Calculated properties

BaTeSe(010) surface (Imm2), 11.0 Å thin film / r2SCAN / E_vac − EF: 3.90 eV
Mg3Gd(110) surface (Fm-3m), 7.7 Å thin film / PBEsol (remark: not the ground state) / magnetic moment: 1.90 Bohr magnetons per atom
SrAu2SiSe4 (I222), (100) surface, 6.6 Å film / r2SCAN / EA: 3.18 eV
ordered ZnS0.75Te0.25 (R3m), Bi at the Te position (Bi_{Te}) (site 2 of 2), 1/6 substitution / r²SCAN+SOC (remark: doubtful: it includes the strain energy of another functional's geometry) / substitutional energy: 1.83 eV
Y2Co3Ge (P6_3/mmc), neutral missing Y atom (V_{Y}), relative to the pure elements, supercell of 36 atoms / r2SCAN (remark: doubtful: the cells may be in different spin or electronic states, so their differences needn't come from the stated change) / energy of formation: -1.76 eV
Ce2Pd2Cd, film, in (100) orientation,, slab thickness of about 12 Å / LDA (VWN) / magnetic moment: 0.28 Bohr magnetons per atom
BaZnIn6 (P4/mmm), neutral interstitial H atom (H_{i}), relative to the pure elements, supercell of 32 atoms / SevenNet-0 (machine-learned potential) / energy of formation: 0.52 eV
Sc6Al2O(111) surface (Fm-3m), 20.2 Å thin film / LDA (remark: doubtful: it includes the strain energy of another functional's geometry) / surface energy per unit area: 1.56 J m⁻²
Al3In3P2As3Sb (Pmm2) / SCAN+rVV10 / orientationally averaged effective hole mass (harmonic average): 0.293 mₑ / E_mix (ref. In6P2As3Sb and Al6P2As3Sb, both Pmm2): 15.25 meV/atom
FrSrF3 (Pm-3m), neutral Fr vacancy, 35-atom cell / TASK / net spin magnetisation per cell: 0.999 μ_B / highest spin magnetic moment among all atomic sites: 0.048 μ_B
Sr2Pd3CuSb4 (P-4m2) / r2SCAN / a: 4.629 angstrom / length of lattice vector c: 10.86 angstrom
Hf2Zn2Ga(100) surface (Cmmm), 10.5 Å thin film / HSE06 / E_vac − EF: 4.41 eV
SrBi2O6 (P6_3/mcm), neutral interstitial Li atom (Li_{i}), relative to the pure elements, supercell of 36 atoms / r²SCAN+D3(BJ)-ATM / energy of formation: -2.57 eV
Al4As3Sb (Cm), Ga substituting for Al (site 3 of 6), 1 in 24 / PBEsol / substitutional energy: 0.30 eV
HgP2 (P63/mmc), (11-20) surface, 9.9 Å film / PBEsol / surface energy per unit area: 0.63 J m⁻²
Al8C3N4 (R-3m), Si at the C position (Si_{C}) (6-fold site), 1/9 substitution / r2SCAN / a: 3.258 angstrom / length of lattice vector c: 55.69 angstrom / ⟨dNN⟩ (dopant site, 6-fold coordination): 2.341 angstrom / change in average atomic volume: 3.373 %